DFT results

Ca4SiP4 in P42/nmc (at 600 K) was studied in r²SCAN, where its a-axis κph within one 100 nm crystallite equals 2.0 W/m-K, its b-axis κph within one 100 nm crystallite equals 2.0 W/m-K and its lattice thermal conductivity along the c axis within a single 100 nm grain equals 1.6 W/m-K.
Within r²SCAN+U, the zinc manganese niobium oxide Zn2Mn2Nb2O9 in P-3c1, #165 (at 300 K) is found to have an a-axis κph within one 100 nm crystallite of 1.8 W/m-K, a b-axis κph within one 100 nm crystallite of 1.8 W/m-K and a lattice thermal conductivity along the c axis within a single 100 nm grain of 2.0 W/m-K.
InPS3Se in P1, #1 (at 600 K) was studied in r²SCAN+rVV10, where its a-axis κph within one 100 nm crystallite equals 0.98 W/m-K, its b-axis κph within one 100 nm crystallite equals 0.98 W/m-K and its lattice thermal conductivity along the c axis within a single 100 nm grain equals 1.1 W/m-K.
Within r²SCAN, LaCu2O4 in C2/c (at 300 K) is found to have an a-axis κph within one 100 nm crystallite of 6.7 W/m-K, a b-axis κph within one 100 nm crystallite of 7.4 W/m-K and a lattice thermal conductivity along the c axis within a single 100 nm grain of 6.7 W/m-K.
infinite-layer SrFeO2 in P4/mmm (at 600 K) was studied in r²SCAN+U, where its a-axis κph within one 100 nm crystallite equals 3.6 W/m-K, its b-axis κph within one 100 nm crystallite equals 3.6 W/m-K and its lattice thermal conductivity along the c axis within a single 100 nm grain equals 2.1 W/m-K.
Within r²SCAN+rVV10, the barium scandium sulfide Ba3Sc2S6 in I4/mmm, #139 (at 300 K) is found to have an a-axis κph within one 100 nm crystallite of 2.2 W/m-K, a b-axis κph within one 100 nm crystallite of 2.2 W/m-K and a lattice thermal conductivity along the c axis within a single 100 nm grain of 0.82 W/m-K.
the strontium vanadium oxide SrV3O7 in Pnma, #62 (at 300 K) was studied in r²SCAN+U, where its a-axis κph within one 100 nm crystallite equals 1.4 W/m-K, its b-axis κph within one 100 nm crystallite equals 3.6 W/m-K and its lattice thermal conductivity along the c axis within a single 100 nm grain equals 2.9 W/m-K.
Ag2HgSSnTe3 in Cm, #8 (at 300 K) was studied in r²SCAN+rVV10, where its a-axis κph within one 100 nm crystallite equals 0.30 W/m-K, its b-axis κph within one 100 nm crystallite equals 0.33 W/m-K and its lattice thermal conductivity along the c axis within a single 100 nm grain equals 0.32 W/m-K.
Within r²SCAN, the strontium bismuth oxide Sr2Bi2O5 in P21/m, #11 (at 300 K) is found to have an a-axis κph within one 100 nm crystallite of 1.4 W/m-K, a b-axis κph within one 100 nm crystallite of 2.4 W/m-K and a lattice thermal conductivity along the c axis within a single 100 nm grain of 2.5 W/m-K.
Within r²SCAN, the barium indium tantalum oxide Ba4InTaO8 in Cmmm, #65 (at 300 K) is found to have an a-axis κph within one 100 nm crystallite of 2.7 W/m-K, a b-axis κph within one 100 nm crystallite of 2.0 W/m-K and a lattice thermal conductivity along the c axis within a single 100 nm grain of 2.6 W/m-K.
the barium molybdenum oxide Ba2Mo3O10 in C2/m, #12 (at 300 K) was studied in r²SCAN+U, where its a-axis κph within one 100 nm crystallite equals 1.5 W/m-K, its b-axis κph within one 100 nm crystallite equals 1.3 W/m-K and its lattice thermal conductivity along the c axis within a single 100 nm grain equals 1.2 W/m-K.
hexagonal yttrium phosphate (at 600 K) was studied in r²SCAN, where its a-axis κph within one 100 nm crystallite equals 1.6 W/m-K, its b-axis κph within one 100 nm crystallite equals 1.6 W/m-K and its lattice thermal conductivity along the c axis within a single 100 nm grain equals 2.5 W/m-K.